- AuPS2, neutral S-on-P antisite in a sheet, 32-atom cell, from the pure elements: HSE (remark: doubtful: it includes the strain energy of another functional's geometry) formation energy E_f 2.42 eV
- BaTiO3 (P21/m), (001) slab, 6.3 Å thin film: r2SCAN+rVV10+SOC electron affinity (EA) 1.08 eV [measured: BaTiO3 (P4mm): electron affinity = 3.82 eV]